Calculated properties

In2Cu2SO3 (space group Cm); r2SCAN (remark: doubtful: the cells may differ in a second way, such as a distortion that only some of them made, so their differences needn't come from the stated change); formation energy per atom: -1.05 eV per atom
La4N2O3 (space group C2/m); PBEsol; static ε_r: 30.1